First-principles data

C21H17AsO (P21) was studied in r2SCAN+rVV10, where its nearest neighbours (C–H) equals 1.08 Å, its nearest neighbours (C–C) equals 1.35 Å, its nearest neighbours (C–O) equals 1.35 Å and its nearest neighbours (C–As) equals 1.94 Å.